Simulation summary

Crystal & Symmetry & Case & Theory & Remark & Result \\
\hline
CH3CHI adsorbed on Ru(0001) precovered with 5.9 CH3 per nm² & - & 1.02 nm² cell & r2SCAN+rVV10//rev-vdW-DF2 & the same calculation in rev-vdW-DF2 missed its lab check on clean surfaces; an adsorbed state may be short-lived & formation energy relative to CH$_4$(g), HI(g) and H$_2$(g) 1.20 eV; coverage-induced change in adsorption energy from the clean surface (positive if weaker) -0.73 eV \\
H$_3$PO$_4$-assisted hydrolysis of the Si–N bond of Si(NH$_2$)$_2$-NH in the Si(NH$_2$)$_2$NH(SiH$_2$NH)$_3$ ring (a silicon nitride cluster model) in aqueous solution & - & 3 further explicit waters, etchant at 1 mol/L, associative path & ωB97M-V/SMD//B3LYP-D4 & this method missed its lab check & ΔG$_{rel}$(TS7) vs. separated reactants, H transfer, 25 °C -16.2 kJ mol⁻¹; Gibbs free energy of intermediate 7 (adduct) relative to the separated reactants at 25 °C -23.1 kJ mol⁻¹; Gibbs energy of the eighth transition state relative to the separated reactants (Si-N breaks, 25 °C) -8.2 kJ/mol; G(product complex) − G(separated reactants) at 25 °C -78.3 kJ mol⁻¹ \\
amorphous In-Ga oxide (In:Ga = 1:1) & - & O atom (bonded to 3 In and 1 Ga; 3.98 Å from the defect) at interstitial H (charge +1; as a hydroxyl; nearest metals In at 2.7 Å, In at 2.7 Å, In at 2.8 Å, Ga at 3.0 Å and Ga at 3.4 Å) & DFT-r2SCAN & such values missed their lab check; a learned potential made the glass & ¹⁷O quadrupolar coupling constant C_Q -2.52 MHz; quadrupole asymmetry parameter η 0.87 \\
product complex of the gas-phase ligand exchange Co(tmeda)Cl2 + SiH(CH3)3 → CoH(tmeda)Cl + SiCl(CH3)3 & - & quartet; tmeda: tetramethylethylenediamine & ωB97M-V//ωB97X-D3(BJ) & not checked against measurements & relative enthalpy ΔH at 298 K (isolated reactants taken as zero) 37.9 kJ mol⁻¹ \\
OZn & - & complex of Ag replacing Zn and an O vacancy, charge +2, spin 1/2, about Cs symmetry, nucleus: Ag with 3 O at 2.04 to 2.13 Å, part of the defect and with the most spin & r2SCAN on HSE06 geometries & - & local spin population from Voronoi analysis 0.342 electrons \\
Au on Si's site near the interface of pseudomorphic Si0.75Ge0.25 on Si(001) & - & 2.0 Å into the Si from interface 1, at a site bonded to 4 Si & DFT-r2SCAN & one site in one model & effective electron correlation energy, U_eff, of the defect in charge state +2 0.02 eV; effective electron correlation energy, U_eff, of the defect in charge state +1 0.28 eV; effective electron correlation energy, U_eff, of the defect in charge state 0 0.27 eV; effective electron correlation energy, U_eff, of the defect in charge state -1 0.45 eV \\
Ni3Si & Pm-3m & dissolved Zr, rich limits set by the pure elements or spontaneous vacancies, ignoring other compounds & RPBE on r2SCAN geometries & the same calculation in r2SCAN missed its lab check & equilibrium E$_a$ for Ni-vacancy-assisted diffusion from the ground-state site, Ni-rich 3.75 eV; equilibrium E$_a$ for Ni-vacancy-assisted diffusion from the ground-state site, Si-rich 1.36 eV \\
Os adatom on Pd(100) & - & - & RPBE & the same calculation in r2SCAN+rVV10 missed its lab check on barriers; the adatom is metastable, as it's lower once it enters or rearranges the surface; the program warned about an electronic state; the slab's magnetism may be an artefact & exchange diffusion barrier with a surface atom 0.217 eV \\
Al(N(CH3)2)3 adsorbed on Al-terminated θ-CuAl2(001) precovered with 2.2 dmap per nm² & - & 1.83 nm² cell, dmap: 1-dimethylamino-2-propoxide & rev-vdW-DF2 & this method missed its lab check on clean surfaces; the layer rearranges into a higher form than its reference, and a lower one may exist & adsorbate binding energy (negative = attractive) -1.12 eV; coverage-induced change in adsorption energy from the clean surface (positive if weaker) 1.56 eV \\
gaseous GeCl3(NH2) & - & name: aminotrichlorogermane & binary-encounter-Bethe (BEB) theory on G0W0 levels//ωB97X-D3(BJ) & not checked against measurements & electron energy E$_{max}$ at peak ionization cross section 70 eV \\
oxygen vacancy near the interface of germanium (001) with HfO$_2$ & - & 0.4 Å into the amorphous HfO2 from interface 1, the upper (001) face of Ge against HfO2 & HISS & one site in one model; shallow levels aren't counted & Fermi-level-independent charge state within the band gap of Ge 0.00 e \\
Mo(CH$_2$CHCHCH$_2$)$_3$* + O* → Mo(CH$_2$CHCHCH$_2$)$_2$* + CH$_2$CHCH(CH$_2$)O* on Mo(110) (9.1 O/nm² precoverage) & - & 1.75 nm² cell & RPBE//rev-vdW-DF2 & the barrier may be too high, as the path starts above the reactants' lowest state; the layer rearranges into a higher form than its reference, and a lower one may exist; only an estimate, as no saddle converged & transition-state energy relative to the separately adsorbed reactants 3.26 eV \\
β-Si$_3$N$_4$(0001) surface with 6.0 NH$_2$ and 6.0 NH groups per nm² & - & C atom (in a molecule with no bond to the surface; bonded to 3 H and C; one of 6 alike) of intact adsorbed 2,2,6,6-tetramethyl-3,5-heptanedione (enol), coverage 0.67 per nm² & r2SCAN on r2SCAN+rVV10 geometries & - & ground-state q$_{Bader}$(C) -0.03 e; final-state partial charge on C from Bader analysis, including the charge of the core hole -1.11 e; core-hole-induced increase in the adsorbate's Bader electron count (overestimates CT) 0.06; spread of the C 1s initial-state shifts across like atoms (highest minus lowest) 0.37 eV \\
the aqueous cleavage of the Sc-N bond of ScCl2(H2O)-NHSc(OH)2(H2O) (a cluster model of ScN) by HF & - & 3 further explicit waters, etchant at 1 mol/L, a path on which the metal first binds the new group & B3LYP-D4/C-PCM & this method missed its lab check; the metal has fewer neighbors than in many solids, so may react far more easily than its film; the metal may hold too few waters; ωB97M-V's barriers on metals are below measured ones; forms with a further bridge, which can be much lower, were left out & free energy rise between the two structures that determine the ωB97M-V barrier (25 °C) 66.8 kJ mol⁻¹ \\
wurtzite GaN & P63mc & Mn on Ga's site next to interstitial Be, in its lowest form at each charge & DD-r2SCAN & the pair may not be bound; not checked against measurements & minimum principal component of the elastic dipole tensor, charge state +3, Fermi level at the valence band maximum (positive for expansion) 6.1 eV; second-largest principal value of the elastic dipole tensor P$_{ij}$ at q = +3 with the Fermi level at the valence band edge (positive sign for expansion) 9.8 eV; largest elastic dipole eigenvalue at charge +3, Fermi energy at the valence-band maximum (positive if the lattice expands) 16.4 eV \\
a shorted capacitor of polar (Pca21) Hf0.5Zr0.5O2 (001) between W(110) electrodes & - & 8 cation planes thick, ordered alloy, bcc W strained to fit the film, abrupt single-domain model, polarization counted from cubic fluorite, with Mo in place of the metal of the electrode's first plane at its top interface, at the top electrode & PBEsol on r2SCAN+rVV10 geometries & the same calculation in r2SCAN+rVV10 missed its lab check; includes any change in the interface's bonding & electron barrier change ΔΦ$_n$ upon polarization switching (away from the electrode minus toward it) 0.00 eV \\
gaseous SeO & - & name: selenium monoxide & binary-encounter-Bethe (BEB) theory on G0W0 levels//ωB97X-D3(BJ) & not checked against measurements & total electron-impact ionization cross section Q$_{ion}$(100 eV) 5.20 Å²; total electron-impact ionization cross section Q$_{ion}$(200 eV) 4.16 Å²; total electron-impact ionization cross section Q$_{ion}$(500 eV) 2.46 Å²; total electron-impact ionization cross section Q$_{ion}$(1000 eV) 1.49 Å² \\
excess nitrogen atom in a-Al$_{60}$Ti$_{40}$ & - & in one cell, at the most stable site, with nearby atoms Ti 1.94, Ti 1.98, Ti 2.11, Ti 2.12, Ti 2.14 Å away, without zero-point energy & DFT-r2SCAN & not checked against measurements; a learned potential made the glass & solution energy E$_s$ per dissolved atom at the energetically preferred site, from N$_2$ gas -2.87 eV \\
a free-standing (100) film of 6 cation layers cut from β (C2/m) Ga2O3 & - & indexed on a 12.2 × 3.0 × 5.8 Å cell, 2×1 cell, bare, doped with 1 Mg for Ga and 1 interstitial H per 35 Å² cell, dopants in the outermost cation layer & r2SCAN+rVV10 & not checked against measurements & solution energy (taking up rock-salt MgO and H2O and giving off β-Ga2O3) -0.550 eV per Mg; change in E$_{vac}$(dopant side) − E$_{vac}$(far side) due to doping -1.10 eV \\
luzonite Ga3AlAs4 & P-43m & Cu on Ga's site, an ordered alloy & DFT-HSE06 & may be too deep; less sure for a partly filled d or f shell; this method missed its lab check & (1-/0) CTL above the VBM 0.28 eV; (1-/0) CTL below the CBM 1.39 eV; (2-/1-) CTL above the VBM 0.72 eV; (2-/1-) CTL below the CBM 0.95 eV \\
bond-breaking step that turns adsorbed Hf(NH$_2$)F$_3$ into adsorbed Hf(NH$_2$)F$_2$ plus fluorine adatom on Hf/N-terminated HfN(100) & - & - & harmonic transition-state theory on rev-vdW-DF2 & this method missed its lab check on barriers & log10 of the forward rate constant in s⁻¹ at 200 °C -0.5; log10 of the forward rate constant in s⁻¹ at 300 °C 1.9; log10 of the forward rate constant in s⁻¹ at 400 °C 3.6; log10 of the backward rate constant in site⁻¹ s⁻¹ at 300 °C and unit coverages 5.9 \\
α-quartz O$_2$Si & P3$_2$21 & complex of N replacing O and H at an interstitial site, net spin 1 μB at charge -1 and 0 μB at charge -2, in a metastable form at charge -2 & DD-r2SCAN & one charge is never the lowest (negative U); the pair isn't bound at some charges; one vibration describes it poorly; such values missed their lab check & Huang–Rhys factor S for relaxation in charge state -1 from the geometry of charge state -2 24; accepting-mode phonon energy ħΩ for charge state -1, along the -1/-2 configuration coordinate 103 meV; accepting-mode phonon energy ħΩ for charge state -2, along the -1/-2 configuration coordinate 49 meV; 0 K emission peak width (FWHM) for capture of a VBM hole by the -2 charge state 0.57 eV \\
ordered Hf$_{0.5}$Zr$_{0.5}$O$_2$ & Pc & complex of La replacing Zr and Sr replacing Hf, polar orthorhombic phase, Hf and Zr in alternate (001) planes, charge 0, spin 1/2, about C1 symmetry, nucleus: Hf with 7 O at 2.06 to 2.23 Å, 3.19 Å from the atom with the most spin & PBEsol on HSE06 geometries & the defect's images may have set the spin's place; the isotropic part lacks core polarization & isotropic hyperfine coupling constant of ¹⁷⁷Hf -8.42 MHz; ¹⁷⁷Hf dipolar HFC A$_{dip}$ (A∥ = A$_{iso}$ + 2A_dip) -0.29 MHz \\
gaseous Rh(SiH3)(CO)4 & - & name: tetracarbonyl(silyl)rhodium & binary-encounter-Bethe (BEB) theory on G0W0 levels//ωB97X-D3(BJ) & not checked against measurements & ionization rate constant K$_{iz}$ for Maxwellian electrons at T$_e$ = 2 eV 5.7e-16 m³/s; ionization rate constant K$_{iz}$ for Maxwellian electrons at T$_e$ = 3 eV 4.3e-15 m³/s; ionization rate constant K$_{iz}$ for Maxwellian electrons at T$_e$ = 5 eV 2.7e-14 m³/s; ionization rate constant K$_{iz}$ for Maxwellian electrons at T$_e$ = 10 eV 1.4e-13 m³/s \\